First-principles data

hydroxylated (-111) surface of monoclinic HfO2 with terminal and bridging OH coverages of 2.3 and 2.3 nm⁻², respectively, reaction C4H9S* + H* → BuSH at a full inhibitor layer of butanethiol (bound by BuSH + OH* → C4H9S* + H2O; 3.8 per nm²), cell footprint 1.31 nm² by r²SCAN+rVV10 (remark: the saddle may be that of another motion) → Bader charge of the reacting Hf atom at the transition state 2.68 e, Bader charge of the reacting O atom at the transition state -1.26 e, Bader charge of the reacting H atom at the transition state 0.02 e, Bader charge of the reacting S atom at the transition state -0.08 e
TiN(111), with a full layer of O in the places of the next N, and H on one O in three, bis(tert-butylimido)bis(dimethylamido)molybdenum adsorbed, 1.62 nm² cell, gas at 10 Pa by transition-state theory on rev-vdW-DF2//r²SCAN+rVV10 (remark: not checked against measurements) → log10 of the equilibrium fractional coverage by the intact molecule, ignoring reactions (250 °C) -5.3